DFT results

r2SCAN predicts that N on O's site in amorphous InGaZnO4 (cooled at 3 K/ps) (at an O site originally bonded to Ga at 1.85 Å, Zn at 2.03 Å, Zn at 2.07 Å, Zn at 2.09 Å) (remark: a learned potential made the glass; not checked against measurements, and a related check on crystals missed; the RPA puts such levels lower in energy; one site in one model) has a (+1/-1) transition level below the conduction band of 0.67 eV.